Calculated properties

When an O atom (bonded to 1 In and 2 Ga; 3.83 Å from the defect) (the higher in shift of 2 such) at interstitial H (charge +1; as a hydroxyl; nearest metals Ga at 2.5 Å, In at 2.6 Å, In at 2.6 Å, In at 2.8 Å and Zn at 3.2 Å) in a-In–Ga–Zn–O with cation ratio In:Ga:Zn = 2:3:1 is calculated with DFT (r2SCAN) (remark: not checked against measurements; a learned potential made the glass; includes a lasting rearrangement of the glass; without the cell's charged background, about 0.2 eV higher per unit of positive charge; with the core hole its sign may differ), the initial-state oxygen 1s core-electron binding energy minus its mean value in the film without defects is 0.70 eV and the initial-state O 1s core-level binding energy shift relative to the same atom in the defect-free structure is 0.20 eV.
We ran DFT (r2SCAN) on an O atom (of a hydroxyl; neighbours Ga at 1.85 Å (which has 4 O), In at 2.12 Å (6 O); H at 1.019 Å; 1.02 Å from the defect) at interstitial H (charge +1; as a hydroxyl; nearest metals Ga at 2.4 Å, Ga at 2.5 Å, In at 2.5 Å, Ga at 2.7 Å and Ga at 3.3 Å) in amorphous In-Ga oxide (In:Ga = 1:5) (remark: not checked against measurements; a learned potential made the glass; without the cell's charged background, about 0.2 eV higher per unit of positive charge; with the core hole its sign may differ) and found that its initial-state oxygen 1s core-electron binding energy minus its mean value in the film without defects is 0.22 eV and its initial-state O 1s core-level binding energy shift relative to the same atom in the defect-free structure is 0.50 eV.
We ran DFT (r2SCAN) on an O atom (bonded to 2 Ga and 1 Zn; 3.51 Å from the defect) at interstitial H (charge -1; as H on metal; nearest metals In at 1.8 Å, Zn at 2.5 Å, Ga at 2.9 Å, In at 3.1 Å and Ga at 3.1 Å) in amorphous InGaZnO4 (cooled at 3 K/ps) (remark: not checked against measurements; a learned potential made the glass; usually not the lowest form at this charge; includes a lasting rearrangement of the glass; without the cell's charged background, about 0.2 eV higher per unit of positive charge; with the core hole its sign may differ) and found that its initial-state oxygen 1s core-electron binding energy minus its mean value in the film without defects is -0.08 eV and its initial-state O 1s core-level binding energy shift relative to the same atom in the defect-free structure is 0.03 eV.
When an O atom (bonded to 2 Ga and 2 Zn; to 2 Ga and 1 Zn without the defect; 2.80 Å from the defect) at an O vacancy (charge 0; the missing O was bonded to 2 Ga and 1 Zn; nearest metals Ga at 1.0 Å, Ga at 2.0 Å, Zn at 2.4 Å, Zn at 3.1 Å and Zn at 3.6 Å) in amorphous In-Ga-Zn oxide (In:Ga:Zn = 1:3:6) is calculated with DFT (r2SCAN) (remark: not checked against measurements; a learned potential made the glass; with the core hole its sign may differ), the initial-state oxygen 1s core-electron binding energy minus its mean value in the film without defects is 0.42 eV and the initial-state O 1s core-level binding energy shift relative to the same atom in the defect-free structure is 0.54 eV.